Relaxed structures from a DFT study of ZnEt2 adsorbed on bare Ge(111), with adatoms and rest atoms (2×2)

They can include metastable forms and reference structures, such as a clean host or a free molecule. Learned potentials proposed many of the starting structures, and made any amorphous part.

A slab (C4Ge75H22Zn), relaxed in r2SCAN+rVV10 with the first 36 atoms held:
102
Lattice="13.8561 0 0 -6.928 11.9997 0 0 0 34" pbc="T T F"
H 0.021 0.011 5.003
H 6.934 0.01 5
H 3.463 1.998 5.003
H 10.391 2.024 5.003
H 0.006 4.01 5
H 6.949 4.011 5.003
H 3.463 6.024 5.003
H 10.391 5.998 5.003
H 0.021 8.011 5.003
H 6.934 8.01 5
H -3.465 10.024 5.003
H 3.463 9.998 5.003
Ge 0 0 6.544
Ge 6.928 0 6.544
Ge 3.464 2 6.544
Ge 10.392 2 6.544
Ge 0 4 6.544
Ge 6.928 4 6.544
Ge -3.464 6 6.544
Ge 3.464 6 6.544
Ge 0 8 6.544
Ge 6.928 8 6.544
Ge -3.464 10 6.544
Ge 3.464 10 6.544
Ge 4.619 0 7.36
Ge 11.547 0 7.36
Ge 1.155 2 7.36
Ge 8.083 2 7.36
Ge -2.309 4 7.36
Ge 4.619 4 7.36
Ge 1.155 6 7.36
Ge 8.083 6 7.36
Ge -2.309 8 7.36
Ge 4.619 8 7.36
Ge -5.773 10 7.36
Ge 1.155 10 7.36
Ge 4.697 0.004 9.794
Ge 11.553 0.006 9.836
Ge 8.044 1.933 9.792
Ge 1.12 2.074 9.796
Ge -2.228 4.007 9.796
Ge 4.622 4.008 9.837
Ge 1.116 5.933 9.796
Ge 8.048 6.074 9.796
Ge -2.306 8.005 9.838
Ge 4.701 8.006 9.796
Ge 8.045 9.933 9.796
Ge 1.12 10.069 9.794
Ge 2.308 0 10.24
Ge 9.237 3.999 10.235
Ge 2.311 7.998 10.24
Ge 9.259 0.002 10.718
Ge 5.765 2.019 10.721
Ge 12.697 1.992 10.73
Ge 2.331 4.004 10.732
Ge -1.161 6.02 10.734
Ge 5.769 5.991 10.731
Ge -4.597 8.004 10.735
Ge -1.16 9.989 10.727
Ge 5.767 10.02 10.731
Ge 2.327 0.031 12.623
Ge 9.264 4.049 12.619
Ge 2.328 8.029 12.623
Ge 9.098 0.019 13.209
Ge 5.862 1.887 13.213
Ge -1.061 2.158 13.233
Ge 2.152 4.019 13.234
Ge -1.059 5.872 13.238
Ge 5.865 6.159 13.234
Ge 9.079 8.019 13.238
Ge 5.87 9.872 13.233
Ge -1.073 10.14 13.23
Ge 0.112 0.015 13.767
Ge 3.425 1.933 13.783
Ge 10.349 2.112 13.75
Ge 7.046 4.018 13.755
Ge 10.354 5.934 13.793
Ge 3.422 6.104 13.769
Ge 0.12 8.011 13.777
Ge 3.427 9.932 13.78
Ge -3.513 10.109 13.777
Ge 6.941 0.015 14.422
Ge 0.009 4.012 14.489
Ge 6.935 8.013 14.489
Ge 2.315 0.023 15.208
Ge 9.233 3.988 15.208
Ge 2.326 8.018 15.208
H 9.942 0.304 16.135
H 5.686 2.733 16.172
Zn 7.722 1.347 16.836
H 4.818 0.478 17.014
C 9.412 0.399 17.09
C 6.034 2.29 17.113
H 1.561 10.419 17.074
H 10.073 0.984 17.739
C 4.967 1.343 17.67
C 2.244 11.011 17.692
H 3.992 1.832 17.783
H 6.187 3.131 17.799
H 3.171 10.433 17.79
H 5.244 0.95 18.651
H 1.797 11.071 18.688

A slab (C4Ge75H22Zn), relaxed in r2SCAN+rVV10 with the first 36 atoms held:
102
Lattice="13.8561 0 0 -6.928 11.9997 0 0 0 34" pbc="T T F"
H 0.021 0.011 5.003
H 6.934 0.01 5
H 3.463 1.998 5.003
H 10.391 2.024 5.003
H 0.006 4.01 5
H 6.949 4.011 5.003
H 3.463 6.024 5.003
H 10.391 5.998 5.003
H 0.021 8.011 5.003
H 6.934 8.01 5
H -3.465 10.024 5.003
H 3.463 9.998 5.003
Ge 0 0 6.544
Ge 6.928 0 6.544
Ge 3.464 2 6.544
Ge 10.392 2 6.544
Ge 0 4 6.544
Ge 6.928 4 6.544
Ge -3.464 6 6.544
Ge 3.464 6 6.544
Ge 0 8 6.544
Ge 6.928 8 6.544
Ge -3.464 10 6.544
Ge 3.464 10 6.544
Ge 4.619 0 7.36
Ge 11.547 0 7.36
Ge 1.155 2 7.36
Ge 8.083 2 7.36
Ge -2.309 4 7.36
Ge 4.619 4 7.36
Ge 1.155 6 7.36
Ge 8.083 6 7.36
Ge -2.309 8 7.36
Ge 4.619 8 7.36
Ge -5.773 10 7.36
Ge 1.155 10 7.36
Ge 4.702 0.005 9.796
Ge 11.55 0.004 9.838
Ge 8.045 1.932 9.795
Ge 1.121 2.07 9.796
Ge -2.23 4.003 9.793
Ge 4.625 4.005 9.838
Ge 1.118 5.933 9.793
Ge 8.049 6.074 9.795
Ge -2.306 8.009 9.836
Ge 4.701 8.005 9.796
Ge 8.045 9.934 9.796
Ge 1.119 10.074 9.795
Ge 9.237 4 10.237
Ge 2.309 8 10.233
Ge -4.616 11.999 10.243
Ge 9.259 0.003 10.733
Ge 5.767 2.019 10.733
Ge 12.697 1.988 10.726
Ge 2.332 4.001 10.726
Ge -1.163 6.019 10.716
Ge 5.771 5.991 10.729
Ge -4.597 8.004 10.732
Ge -1.158 9.99 10.733
Ge 5.767 10.019 10.734
Ge 2.336 0.025 12.627
Ge 9.253 4.021 12.619
Ge 2.345 8.045 12.616
Ge 9.08 0.015 13.236
Ge 5.872 1.868 13.235
Ge -1.073 2.138 13.229
Ge 2.172 4.02 13.223
Ge -1.068 5.885 13.207
Ge 5.876 6.154 13.23
Ge 9.082 8.019 13.233
Ge 5.872 9.87 13.237
Ge -1.058 10.151 13.237
Ge 3.432 6.113 13.745
Ge 0.123 0.009 13.774
Ge 3.43 1.93 13.786
Ge 10.344 2.104 13.775
Ge 7.044 4.009 13.773
Ge 10.35 5.929 13.767
Ge 0.128 8.008 13.754
Ge 3.429 9.933 13.793
Ge -3.501 10.1 13.778
Ge 0.006 4.017 14.422
Ge 6.937 0.008 14.491
Ge 6.94 8.01 14.489
Ge 2.325 0.012 15.212
Ge 9.249 4.021 15.205
Ge 2.32 7.979 15.206
H -1.859 7.727 15.749
H 2.724 4.857 16.262
H -2.194 5.428 16.733
C -1.894 7.565 16.832
Zn 0.317 5.496 16.874
H 1.535 2.718 16.971
C 2.128 4.81 17.179
C -1.501 6.135 17.205
H -2.914 7.811 17.152
H -1.226 8.307 17.277
C 2.063 3.364 17.681
H 3.06 2.932 17.825
H 2.649 5.441 17.908
H -1.639 5.998 18.286
H 1.538 3.284 18.636

A slab (C4Ge75H22Zn), relaxed in r2SCAN+rVV10 with the first 36 atoms held:
102
Lattice="13.8561 0 0 -6.928 11.9997 0 0 0 34" pbc="T T F"
H 0.021 0.011 5.003
H 6.934 0.01 5
H 3.463 1.998 5.003
H 10.391 2.024 5.003
H 0.006 4.01 5
H 6.949 4.011 5.003
H 3.463 6.024 5.003
H 10.391 5.998 5.003
H 0.021 8.011 5.003
H 6.934 8.01 5
H -3.465 10.024 5.003
H 3.463 9.998 5.003
Ge 0 0 6.544
Ge 6.928 0 6.544
Ge 3.464 2 6.544
Ge 10.392 2 6.544
Ge 0 4 6.544
Ge 6.928 4 6.544
Ge -3.464 6 6.544
Ge 3.464 6 6.544
Ge 0 8 6.544
Ge 6.928 8 6.544
Ge -3.464 10 6.544
Ge 3.464 10 6.544
Ge 4.619 0 7.36
Ge 11.547 0 7.36
Ge 1.155 2 7.36
Ge 8.083 2 7.36
Ge -2.309 4 7.36
Ge 4.619 4 7.36
Ge 1.155 6 7.36
Ge 8.083 6 7.36
Ge -2.309 8 7.36
Ge 4.619 8 7.36
Ge -5.773 10 7.36
Ge 1.155 10 7.36
Ge 4.696 0.005 9.795
Ge 11.554 0.006 9.836
Ge 8.045 1.935 9.794
Ge 1.119 2.074 9.794
Ge -2.227 4.008 9.796
Ge 4.621 4.009 9.836
Ge 1.116 5.935 9.794
Ge 8.049 6.075 9.796
Ge -2.305 8.007 9.841
Ge 4.701 8.006 9.794
Ge 8.045 9.934 9.794
Ge 1.12 10.07 9.795
Ge 2.306 0.002 10.24
Ge 9.239 4.002 10.238
Ge 2.313 7.998 10.24
Ge 9.26 0.003 10.72
Ge 5.764 2.021 10.72
Ge 12.696 1.992 10.729
Ge 2.329 4.005 10.73
Ge -1.161 6.021 10.735
Ge 5.769 5.991 10.729
Ge -4.597 8.005 10.735
Ge -1.159 9.993 10.733
Ge 5.768 10.019 10.73
Ge 2.321 0.018 12.62
Ge 9.254 4.029 12.622
Ge 2.319 8.019 12.621
Ge 9.103 0.013 13.216
Ge 5.851 1.891 13.216
Ge -1.064 2.155 13.231
Ge 2.149 4.014 13.231
Ge -1.059 5.871 13.239
Ge 5.862 6.157 13.232
Ge 9.078 8.018 13.239
Ge 5.865 9.868 13.231
Ge -1.075 10.139 13.24
Ge 0.107 0.011 13.766
Ge 3.412 1.925 13.777
Ge 10.35 2.106 13.767
Ge 7.041 4.016 13.768
Ge 10.35 5.928 13.781
Ge 3.419 6.098 13.766
Ge 0.12 8.009 13.788
Ge 3.424 9.918 13.778
Ge -3.516 10.108 13.788
Ge 6.942 0.026 14.411
Ge 0.007 4.008 14.488
Ge 6.931 8.011 14.488
Ge 2.311 0.025 15.212
Ge 9.238 4.001 15.207
Ge 2.329 8.014 15.213
H 9.715 0.03 16.173
H 5.55 2.429 16.172
H 4.393 0.239 16.866
H 1.475 9.931 16.871
C 5.161 2.243 17.179
H 4.171 2.713 17.23
H 3.725 10.983 17.234
C 2.822 11.603 17.181
Zn -0.111 11.814 17.247
C 5.124 0.751 17.509
C 1.55 10.822 17.512
H 9.896 0.441 17.868
H 5.81 2.79 17.868
H 4.774 0.602 18.536
H 1.596 10.448 18.54

A slab (C4Ge75H22Zn), relaxed in r2SCAN+rVV10 with the first 36 atoms held:
102
Lattice="13.8561 0 0 -6.928 11.9997 0 0 0 34" pbc="T T F"
H 0.021 0.011 5.003
H 6.934 0.01 5
H 3.463 1.998 5.003
H 10.391 2.024 5.003
H 0.006 4.01 5
H 6.949 4.011 5.003
H 3.463 6.024 5.003
H 10.391 5.998 5.003
H 0.021 8.011 5.003
H 6.934 8.01 5
H -3.465 10.024 5.003
H 3.463 9.998 5.003
Ge 0 0 6.544
Ge 6.928 0 6.544
Ge 3.464 2 6.544
Ge 10.392 2 6.544
Ge 0 4 6.544
Ge 6.928 4 6.544
Ge -3.464 6 6.544
Ge 3.464 6 6.544
Ge 0 8 6.544
Ge 6.928 8 6.544
Ge -3.464 10 6.544
Ge 3.464 10 6.544
Ge 4.619 0 7.36
Ge 11.547 0 7.36
Ge 1.155 2 7.36
Ge 8.083 2 7.36
Ge -2.309 4 7.36
Ge 4.619 4 7.36
Ge 1.155 6 7.36
Ge 8.083 6 7.36
Ge -2.309 8 7.36
Ge 4.619 8 7.36
Ge -5.773 10 7.36
Ge 1.155 10 7.36
Ge 4.7 0.01 9.792
Ge 11.551 0.005 9.839
Ge 8.046 1.937 9.795
Ge 1.118 2.075 9.796
Ge -2.226 4.005 9.797
Ge 4.624 4.002 9.843
Ge 1.119 5.934 9.796
Ge 8.046 6.072 9.796
Ge -2.307 8.001 9.835
Ge 4.702 8.004 9.796
Ge 8.046 9.934 9.794
Ge 1.122 10.074 9.79
Ge 2.311 0.002 10.233
Ge 9.24 4.003 10.242
Ge 2.312 8.003 10.234
Ge 9.256 0.006 10.725
Ge 5.771 2.015 10.742
Ge 12.696 1.99 10.734
Ge 2.331 4.004 10.736
Ge -1.159 6.019 10.735
Ge 5.767 5.988 10.734
Ge -4.599 8.002 10.73
Ge -1.16 9.991 10.704
Ge 5.768 10.018 10.73
Ge 2.305 0.037 12.615
Ge 9.252 4.024 12.626
Ge 2.331 8.004 12.617
Ge 9.085 0.007 13.221
Ge -1.068 2.153 13.238
Ge 2.148 4.013 13.241
Ge -1.06 5.867 13.241
Ge 5.862 6.148 13.239
Ge 9.075 8.009 13.232
Ge 5.871 9.866 13.231
Ge -1.078 10.138 13.189
Ge 5.863 1.863 13.253
Ge 0.115 8.015 13.748
Ge -3.518 10.103 13.734
Ge 0.107 0.01 13.779
Ge 3.416 1.923 13.788
Ge 10.344 2.098 13.769
Ge 7.043 4.006 13.781
Ge 10.353 5.927 13.787
Ge 3.417 6.1 13.78
Ge 3.427 9.921 13.761
Ge 0.004 4.006 14.495
Ge 6.934 8.006 14.489
Ge 0.005 11.966 14.458
Ge 9.251 4.004 15.211
Ge 2.31 8.052 15.208
Ge -4.605 11.989 15.2
H -1.923 9.346 15.874
H 3.059 11.748 16.041
H -0.839 7.173 16.63
H 8.932 0.83 16.934
C -1.459 9.26 16.862
Zn 0.286 10.138 16.908
C 2.678 11.976 17.042
H -2.451 7.356 17.314
C -1.445 7.792 17.3
H -2.109 9.84 17.531
H 10.464 0.309 17.637
H 2.68 9.931 17.733
C 1.979 10.77 17.659
H -1.029 7.669 18.303
H 1.7 11 18.697

A slab (C4Ge75H22Zn), relaxed in r2SCAN+rVV10 with the first 36 atoms held:
102
Lattice="13.8561 0 0 -6.928 11.9997 0 0 0 34" pbc="T T F"
H 0.021 0.011 5.003
H 6.934 0.01 5
H 3.463 1.998 5.003
H 10.391 2.024 5.003
H 0.006 4.01 5
H 6.949 4.011 5.003
H 3.463 6.024 5.003
H 10.391 5.998 5.003
H 0.021 8.011 5.003
H 6.934 8.01 5
H -3.465 10.024 5.003
H 3.463 9.998 5.003
Ge 0 0 6.544
Ge 6.928 0 6.544
Ge 3.464 2 6.544
Ge 10.392 2 6.544
Ge 0 4 6.544
Ge 6.928 4 6.544
Ge -3.464 6 6.544
Ge 3.464 6 6.544
Ge 0 8 6.544
Ge 6.928 8 6.544
Ge -3.464 10 6.544
Ge 3.464 10 6.544
Ge 4.619 0 7.36
Ge 11.547 0 7.36
Ge 1.155 2 7.36
Ge 8.083 2 7.36
Ge -2.309 4 7.36
Ge 4.619 4 7.36
Ge 1.155 6 7.36
Ge 8.083 6 7.36
Ge -2.309 8 7.36
Ge 4.619 8 7.36
Ge -5.773 10 7.36
Ge 1.155 10 7.36
Ge 4.701 0.006 9.789
Ge 8.066 1.969 9.795
Ge 1.106 2.063 9.807
Ge -2.275 4 9.794
Ge 4.638 4.006 9.838
Ge 1.125 5.94 9.788
Ge 8.059 6.041 9.796
Ge -2.317 8.018 9.82
Ge 4.712 7.989 9.807
Ge 8.041 9.933 9.79
Ge 1.122 10.073 9.789
Ge 4.616 11.997 9.84
Ge 2.316 8.004 10.235
Ge -4.616 11.993 10.233
Ge 9.233 4.007 10.407
Ge -1.165 6.023 10.648
Ge 9.247 0.008 10.709
Ge 5.776 2.01 10.707
Ge 12.671 1.992 10.735
Ge 2.339 4 10.701
Ge -4.611 8.002 10.701
Ge -1.157 9.989 10.714
Ge 5.767 10.015 10.738
Ge 5.786 5.978 10.767
Ge 2.329 0.051 12.621
Ge 2.396 8.044 12.622
Ge 9.29 4.088 12.778
Ge -1.132 6.044 13.108
Ge 9.074 0.012 13.191
Ge 5.896 1.868 13.189
Ge 2.288 4.027 13.199
Ge 9.109 8.038 13.182
Ge 5.89 9.852 13.248
Ge -1.055 10.171 13.214
Ge 12.671 2.029 13.25
Ge 5.914 6.103 13.291
Ge 0.161 8.056 13.745
Ge -3.495 10.108 13.739
Ge 3.466 1.907 13.785
Ge 3.46 6.143 13.814
Ge 3.448 9.955 13.771
Ge -6.782 11.985 13.803
Ge 10.242 2.083 13.9
Ge 7.063 3.941 13.892
Ge 10.374 6.024 13.897
Ge -0.027 4.056 13.97
Ge 6.944 0.017 14.458
Ge 6.994 7.999 14.48
Ge 2.309 8.047 15.217
Ge -4.563 11.973 15.214
Ge 8.989 3.605 15.563
C -0.102 4.237 15.943
H -1.161 4.373 16.192
H 0.404 5.178 16.18
Zn 10.195 5.627 16.328
H -0.017 2.134 16.482
H 1.553 2.934 16.473
C 0.496 3.07 16.713
H -2.484 8.433 16.705
H -1.136 7.314 16.823
C -1.988 7.724 17.375
H 0.42 3.232 17.792
C -2.942 6.623 17.844
H -1.58 8.302 18.211
H -3.78 7.049 18.404
H -2.436 5.932 18.524

The free adsorbate (C4H10Zn), relaxed in r2SCAN+rVV10:
15
C4H10Zn
Zn 0.35 0.627 -0.291
C -2.514 0.701 0.246
C -1.347 1.546 -0.281
H -3.458 1.255 0.235
H -2.666 -0.2 -0.351
H -2.347 0.376 1.275
H -1.245 2.457 0.318
H -1.563 1.887 -1.3
C 1.92 -1.767 0.25
C 2.023 -0.333 -0.283
H 1.233 -2.373 -0.344
H 2.888 -2.278 0.239
H 1.558 -1.793 1.28
H 2.747 0.236 0.311
H 2.423 -0.341 -1.303
